Compound & Space group & System & Method & Remark & Result \\
\hline
PbNb$_2$O$_6$ (lead metaniobate) & P-31c, trigonal & - & DFT (r2SCAN) & - & theoretical band gap 2.93 eV \\
MgCa$_3$Te$_2$Br$_4$ & R3m, rhombohedral & gap: HSE06, wavelength: 193, period: 100, width: 30, height: 150 & r2SCAN+rVV10 with the gap of HSE06, with independent particles & - & film refractive index at 193 nm 2.24; thin-film extinction coefficient (k) at λ = 193 nm 1.39 \\
ScHf2Ir2PtSnBiTe & Cm & - & DFT (r2SCAN) & - & net spin moment 0.00 μB per atom \\
CdMgSb$_4$ & F222, orthorhombic & temperature: 600, bands: hse06, carriers: holes, doping: 19 & r2SCAN's bands fitted to HSE06's (with spin-orbit coupling) & - & band gap used in the calculation (HSE06 with spin-orbit coupling) 0.95 eV \\
SnGeO$_3$ & R-3, rhombohedral & - & HSE06+D3 & - & ΔH$_f$ -1.60 eV per atom \\
MgTaVCoIr2Sb3 & Cc & - & DFT (r2SCAN) & - & compression modulus 158 GPa \\
SnGe$_2$N$_4$ & R-3m, rhombohedral & - & r2SCAN with the gap of HSE06, with independent particles & - & thin-film extinction coefficient (k) at λ = 193 nm 0.49; film refractive index at 193 nm 2.84 \\
Tl$_3$Ca$_4$Li & R-3m, rhombohedral & - & DFT (r2SCAN) & - & mean atomic volume 28.7 A^3/atom \\
MgRb$_2$H$_4$ & I4/mmm, tetragonal & wavelength: 248, thickness: 2000, diameter: 50, bias: 3, gap: HSE06, bands: semilocal & AMSET (on r2SCAN's bands) & - & electron drift mobility in the photodiode 268.4 cm2/V·s; hole mobility in the photodiode 27.2 cm2/V·s \\
ZnCdP$_4$ & C2, monoclinic & - & HSEsol & - & net spin moment 0.00 μB per atom \\
In$_4$BeZnS$_8$ & F-43m, cubic & - & hybrid DFT (HSE06) & - & theoretical minimum direct band gap 2.53 eV \\
BiNbO$_4$ (bismuth niobate) & C2/c, monoclinic & - & r2SCAN+rVV10 & - & compression modulus 148 GPa \\
Tl$_2$SeS & Fmmm, orthorhombic & - & r2SCAN+rVV10 & - & net spin moment 0.00 μB per atom \\
IrBe2 & I4/mmm & - & DFT (r2SCAN) & - & ΔH$_f$ -0.57 eV per atom \\
Sc4Zr2Si6O19N2 & C2/m & - & hybrid DFT (HSE06) & - & theoretical band gap 4.08 eV \\
TaSbO$_4$ & Pna2$_1$, orthorhombic & - & r2SCAN with the gap of HSE06, with independent particles & - & largest principal refractive index at 450 nm 2.44 \\
Ga$_2$CdSiP$_4$ & I-42m, tetragonal & temperature: 300 & Boltzmann equation in PET-MAD, on a structure that the potential relaxed and DFT didn't & - & relative weight of the Wigner coherence term in κ$_{lat}$ at 300 K (BTE with an ML interatomic potential) 0.36 %; relative contribution of four-phonon processes to the scattering of heat-carrying modes at 300 K, from the Boltzmann transport equation with a machine-learned potential 9.3 %; cutoff MFP giving half of the total lattice thermal conductivity at 300 K by the BTE with a machine-learned force field 411.6 nm; phonon thermal conductivity along a at 300 K from the BTE with MLIP force constants 20.59 W/mK; κ$_{ph}$,b (300 K, MLIP + BTE) 20.59 W/mK; phonon thermal conductivity along the c axis at 300 K from the BTE with an ML potential 17.25 W/mK \\
K3As4OBr2Cl4F7 & P1 & gap: HSE06, wavelength: 589, thickness: 500 & r2SCAN with independent particles and HSE06's gap, where absorption reaches 1 per μm & - & E(α = 1 μm⁻¹) 4.95 eV \\
CuLa$_2$SbSe$_4$S & Pnma, orthorhombic & - & r2SCAN+rVV10 & - & D$_{calc}$ 6.17 g cm⁻³; crystal binding energy relative to isolated atoms 4.68 eV per atom \\
Ti3VN3 & Cm & - & DFT (PBEsol) & - & D$_{calc}$ 5.48 g cm⁻³; signed distance to the hull of all other phases (positive above) 55 meV atom⁻¹; electronic density of states at the Fermi level N(E$_F$) 0.48 per eV per atom \\
ZnP$_2$N$_4$ & I-42d, tetragonal & - & DFT (r2SCAN) & - & mean atomic volume 9.7 A^3/atom \\
TiNbTe4 & P2/c & - & r2SCAN+D4 & the magnetic order is undecided & maximum atomic magnetic moment μ$_{max}$ 0.52 Bohr magnetons; volume magnetization μ$_{0M}$ 0.05 T; abs(P(E$_F$)) 11 %; E(lowest non-FM order) − E(FM) 0.0 meV per magnetic atom \\
RuCuSe$_4$ & P2$_1$/c, monoclinic & spin-orbit: if heavy & linear response in r2SCAN & - & electron-phonon interaction constant λ 0.26 \\
TaTi$_2$Zr$_3$O & Fd-3m, cubic & - & DFT (r2SCAN) & - & net spin moment 0.00 μB per atom \\